Calculated properties

a search for surface states (r2SCAN) run on disilicon dinitride oxide (space group Cmc21), face: (1 0 0) finished: computed total extent of surface states into the band gap = 2.95 eV, computed energy by which filled surface states extend into the bandgap = 1.89 eV, computed intrusion of empty surface bands into the bulk gap = 1.06 eV
DFT-r2SCAN run on Y2AuTe (space group Cmcm) finished: lowest E_f (antisite pair) = 1.08 eV
DFT-r2SCAN run on Th2MgGa2 (space group P4/mbm) finished: bulk elastic modulus = 76 GPa
DFT-r2SCAN run on Ti3FePd12 (space group P-6m2) finished: formation energy from the elements = -0.5 eV per atom
DFT-r2SCAN run on ZrNbCCl (space group R3m) finished: average volume per atom = 16 Å^3/atom
DFT-r2SCAN run on BaIr2O6 (space group P-31m) finished: crystallographic density Dx = 7.55 g/cm³, formation energy with respect to competing phases = 21 meV atom⁻¹, crystal binding energy relative to isolated atoms = 5.11 eV per atom, electronic DOS g(EF) = 0.10 per eV per atom
DFT-r2SCAN run on cubic hafnium molybdate (space group P213) finished: crystallographic density Dx = 4.31 g/cm³, formation energy with respect to competing phases = -5 meV atom⁻¹, crystal binding energy relative to isolated atoms = 6.22 eV per atom
DFT-r2SCAN run on perovskite InCrO3 finished: magnetic moment = 0.0 μB per atom
r2SCAN+D4 run on Ag2SiS3 (space group P21/c) finished: magnetic moment = 0.0 μB per atom
r2SCAN+U run on ordered Ca3Hg0.5Cd0.5F8 (space group Fm-3m), no spin finished: formation energy from the elements = -3.7 eV per atom
r2SCAN+U run on MgVSi2O6 (space group C2/c) finished: computed minimum direct band gap = 2.22 eV
r2SCAN+rVV10 run on In2AlN3 (space group Cmc21) finished: magnetic moment = 0.0 μB per atom
DFT-PBEsol run on Zr4PdCd (103) surface (space group P4/mmm) finished: surface energy γ = 1.6 J/m²
r2SCAN+rVV10 run on Ag16In15RuTe24Se8 (space group P1) finished: formation energy from the elements = -0.3 eV per atom
r2SCAN+rVV10 run on ZrSe5 (space group Cmcm) finished: magnetic moment = 0.0 μB per atom
DFT-r2SCAN run on CaNiAl4 (space group Pmma), (001) surface (remark: on (001), with the saddle 0.01 eV below the gas) finished: kinetic barrier to dissociative adsorption of NH3 gas with the r2SCAN meta-GGA = 0.00 eV